compound; symmetry; theory; V/N [Å³/atom]
orthorhombic ZnSiAsP; No. 24; r2SCAN; 20.1